DFT results

With DFT-r2SCAN, we obtain for LaNiC (P42/mmc) a states at the Fermi level of 0.37 per eV per atom.
With DFT-r2SCAN, we obtain for Y2ZnGe2 (C2/m) a states at the Fermi level of 0.33 per eV per atom.
Calculations on Y2Bi2O7 (Fd-3m) with DFT-r2SCAN yield a states at the Fermi level of 0.55 per eV per atom.
With DFT-r2SCAN, we obtain for HfTi6Mn2 (C2/m) a states at the Fermi level of 0.86 per eV per atom.
With DFT-r2SCAN, we obtain for La5Ag4Au (P4/mmm) a states at the Fermi level of 0.77 per eV per atom.
With DFT-r2SCAN, we obtain for half-Heusler TiIrSn a states at the Fermi level of 0.86 per eV per atom.
Calculations on CaPt3Ga2 (P6/mmm) with DFT-r2SCAN yield a states at the Fermi level of 0.20 per eV per atom.
With DFT-r2SCAN, we obtain for YbAlB4 (Cmmm) a states at the Fermi level of 0.31 per eV per atom.
With r2SCAN+rVV10, we obtain for KGdAuSe3 (Cmcm) a states at the Fermi level of 0.60 per eV per atom.
With DFT-r2SCAN, we obtain for CaPtAgAl5 (Imm2) a states at the Fermi level of 0.25 per eV per atom.
Calculations on Sc2Co2Ga (Immm) with DFT-r2SCAN yield a states at the Fermi level of 0.57 per eV per atom.
Calculations on NbNiGa (P-6m2) with DFT-r2SCAN yield a states at the Fermi level of 0.51 per eV per atom.
Calculations on CaGaBi2 (P4/nmm) with r2SCAN+rVV10 yield a states at the Fermi level of 0.34 per eV per atom.
Calculations on La2Fe2Ge2N (C2/m) with DFT-r2SCAN yield a states at the Fermi level of 0.38 per eV per atom.
With DFT-r2SCAN, we obtain for BaPt2ZnAl (I-4m2) a states at the Fermi level of 0.42 per eV per atom.
Calculations on ScHfAg2Sn2 (P3m1) with DFT-r2SCAN yield a states at the Fermi level of 0.38 per eV per atom.